Calculated properties

## the gas-phase reaction Hf(CH3O)3Cp + C6H5OH → Hf(OC6H5)(CH3O)2Cp + CH3OH, second reactant: a molecular model of a phenolic hydroxyl; surface modeled: an oxidised carbon mask, or a resist
transition-state theory with Eckart tunneling on ωB97M-V//ωB97X-D3(BJ) results
remark: not checked against measurements; overstated, as the saddle lies below the reactants
log10 of the per-collision reaction probability at 100 °C in the high-pressure limit: -4.6
log10 of the per-collision reaction probability at 200 °C in the high-pressure limit: -5.2
log10 of the per-collision reaction probability at 300 °C in the high-pressure limit: -5.6
log10 of the per-collision reaction probability at 400 °C in the high-pressure limit: -5.8

## bare Mo(110) surface, reaction MoCl5 → MoCl4* + Cl* at a full inhibitor layer of (dimethylamino)trimethylsilane (bound by SiMe3(NMe2) → SiC5H14N* + ½ H2; 2.0 per nm²), less one molecule per cell,, 1.54 nm² slab cell, gas phase at 10 Pa
transition-state theory on r2SCAN+rVV10 results
remark: not checked against measurements; an upper limit; with estimated vibrations
log10 of the reaction probability at 400 °C: 0.0

## gas-phase reaction Si(CH3)3(OCH3) + Si(CH3)(OSiH3)3 → Si(CH3)4 + Si(OCH3)(OSiH3)3, second reactant: a molecular model of a methyl; surface modeled: a low-k organosilicate
transition-state theory with Eckart tunneling on ωB97M-V//ωB97X-D3(BJ) results
remark: not checked against measurements
log10 of the per-collision reaction probability at 100 °C in the high-pressure limit: -40.6
log10 of the per-collision reaction probability at 200 °C in the high-pressure limit: -33.9
log10 of the per-collision reaction probability at 300 °C in the high-pressure limit: -29.5
log10 of the per-collision reaction probability at 400 °C in the high-pressure limit: -26.3

## clean TiN (100) facet, reaction [C4H9S]* + W(CO)6 → [C4H9S]W(CO)5* + CO at a full inhibitor layer of butanethiol (bound by BuSH → C4H9S* + ½ H2; 5.6 per nm²), 1.78 nm² slab cell, gas phase at 10 Pa
transition-state theory on rev-vdW-DF2//r2SCAN+rVV10 results
remark: not checked against measurements; from a constrained structure, not a true saddle; the reference layer relaxed to a lower form; with estimated vibrations
log10 of the reaction probability at 250 °C: -56.1

## vapor-phase abstraction reaction of Zn(C₂H₅)₂ with hydrogen atoms producing Zn(C₂H₄)(C₂H₅) and H₂
transition-state theory with Eckart tunneling on ωB97M-V//ωB97X-D3(BJ) results
log10 of the per-collision reaction probability at 100 °C in the high-pressure limit: -5.2
log10 of the per-collision reaction probability at 200 °C in the high-pressure limit: -4.6
log10 of the per-collision reaction probability at 300 °C in the high-pressure limit: -4.1
log10 of the per-collision reaction probability at 400 °C in the high-pressure limit: -3.8

## gas-phase reaction Si(CH3)3(NHSi(CH3)3) + Si(OH)(OSiH3)3 → Si(CH3)3(OSi(OSiH3)3) + Si(CH3)3(NH2), second reactant: a molecular model of a lone silanol; surface modeled: silica
transition-state theory with Eckart tunneling on ωB97M-V//ωB97X-D3(BJ) results
remark: not checked against measurements
log10 of the per-collision reaction probability at 100 °C in the high-pressure limit: -16.5
log10 of the per-collision reaction probability at 200 °C in the high-pressure limit: -15.0
log10 of the per-collision reaction probability at 300 °C in the high-pressure limit: -14.0
log10 of the per-collision reaction probability at 400 °C in the high-pressure limit: -13.3

## amorphous Al₂O₃ film surface with an areal OH density of 7.2/nm², reaction [C2H5O]* + MoCl5 → Cl* + [C2H5O]MoCl4 at a full inhibitor layer of ethanol (bound by EtOH + OH* → C2H5O* + H2O; 5.4 per nm²), less one molecule per cell,, 1.11 nm² slab cell, gas phase at 10 Pa
transition-state theory on rev-vdW-DF2//r2SCAN+rVV10 results
remark: not checked against measurements; no saddle was found; one patch of a glass that a learned potential made; the products lie above the transition state; the slab has a lower form; with estimated vibrations
log10 of the reaction probability at 400 °C: -1.8

## bare W(110) surface, reaction Mo(MeCp)(CO)2(NO) → O* + C8H7MoNO2* (Mo(MeCp)(CO)2(NO) = dicarbonyl(methylcyclopentadienyl)(nitrosyl)molybdenum) at a full inhibitor layer of aniline (bound by aniline → C6H6N* + ½ H2; 2.0 per nm²), 1.48 nm² slab cell, gas phase at 10 Pa
transition-state theory on r2SCAN+rVV10 results
remark: not checked against measurements; an upper limit; with estimated vibrations
log10 of the reaction probability at 250 °C: 0.0

## (0001) face of ruthenium with atomic oxygen adsorbed in one of every four hcp hollows (2×2 periodicity), reaction MoO2Cl2 → MoO2Cl* + Cl*, 1.01 nm² slab cell, gas phase at 10 Pa
transition-state theory on rev-vdW-DF2//r2SCAN+rVV10 results
remark: this method missed its lab check on sticking probabilities; an upper limit; no saddle was found
log10 of the reaction probability at 250 °C: 0.0

## gas-phase oxidative addition Rh(hfac)(CO)2 + H2 → RhH2(hfac)(CO)2, hfac: hexafluoroacetylacetonate
transition-state theory with Eckart tunneling on ωB97M-V//ωB97X-D3(BJ) results
remark: this method missed its lab check on rates; may be far slower at low pressure
log10 of the per-collision reaction probability at 100 °C in the high-pressure limit: -14.6
log10 of the per-collision reaction probability at 200 °C in the high-pressure limit: -12.1
log10 of the per-collision reaction probability at 300 °C in the high-pressure limit: -10.5
log10 of the per-collision reaction probability at 400 °C in the high-pressure limit: -9.3

## the gas-phase abstraction TaCl5 + CH3 → TaCl4 + CH3Cl
transition-state theory with Eckart tunneling on ωB97M-V//ωB97X-D3(BJ) results
remark: not checked against measurements; strong spin-orbit coupling is left out
log10 of the per-collision reaction probability at 100 °C in the high-pressure limit: -9.7
log10 of the per-collision reaction probability at 200 °C in the high-pressure limit: -8.4
log10 of the per-collision reaction probability at 300 °C in the high-pressure limit: -7.5
log10 of the per-collision reaction probability at 400 °C in the high-pressure limit: -6.9

## amorphous TiO₂ film surface with an areal OH density of 4.1/nm², reaction OH* + BuPO3H2 → O2P(OH)Bu* + H2O (BuPO3H2 = butylphosphonic acid), 1.46 nm² slab cell, gas phase at 10 Pa
transition-state theory on HSE06-D3(BJ)//r2SCAN+rVV10 results
remark: r2SCAN+rVV10 missed its lab check on sticking probabilities; an upper limit; no saddle was found; one patch of a glass that a learned potential made; the path is probably at a poor site; with estimated vibrations
log10 of the reaction probability at 250 °C: 0.0

## gas-phase abstraction Ru(chd)(CO)3 + CH3 → Ru(cyclo[CH2CHCHCHCHCH])(CO)3 + CH4, chd: 1,3-cyclohexadiene
transition-state theory with Eckart tunneling on ωB97M-V//ωB97X-D3(BJ) results
remark: not checked against measurements
log10 of the per-collision reaction probability at 100 °C in the high-pressure limit: -8.0
log10 of the per-collision reaction probability at 200 °C in the high-pressure limit: -7.2
log10 of the per-collision reaction probability at 300 °C in the high-pressure limit: -6.7
log10 of the per-collision reaction probability at 400 °C in the high-pressure limit: -6.2

## amorphous HfO2 with 6.7 OH per nm², reaction O-H* + MoOF4 → O-MoOF3* + HF, 1.19 nm² cell, gas at 10 Pa
transition-state theory on optB88-vdW//r2SCAN+rVV10 results
remark: r2SCAN+rVV10 missed its lab check on sticking probabilities; one patch of a glass that a learned potential made; the products lie above the transition state; the saddle covers only part of the step
log10 of the reaction probability at 250 °C: 0.0

## the gas-phase abstraction MoO2Br2 + H → MoO2Br + HBr
transition-state theory with Eckart tunneling on ωB97M-V//ωB97X-D3(BJ) results
remark: not checked against measurements; a far lower saddle may exist; another path may be far faster
log10 of the per-collision reaction probability at 100 °C in the high-pressure limit: -6.6
log10 of the per-collision reaction probability at 200 °C in the high-pressure limit: -5.7
log10 of the per-collision reaction probability at 300 °C in the high-pressure limit: -5.1
log10 of the per-collision reaction probability at 400 °C in the high-pressure limit: -4.6

## the gas-phase reaction Ti(N(CH3)2)4 + Si(OH)(NH2)3 → Ti(OSi(NH2)3)(N(CH3)2)3 + HN(CH3)2, second reactant: a molecular model of a silanol on nitride; surface modeled: silicon nitride
transition-state theory with Eckart tunneling on ωB97M-V//ωB97X-D3(BJ) results
remark: not checked against measurements; overstated, as the saddle lies below the reactants
log10 of the per-collision reaction probability at 100 °C in the high-pressure limit: -5.2
log10 of the per-collision reaction probability at 200 °C in the high-pressure limit: -5.7
log10 of the per-collision reaction probability at 300 °C in the high-pressure limit: -6.0
log10 of the per-collision reaction probability at 400 °C in the high-pressure limit: -6.2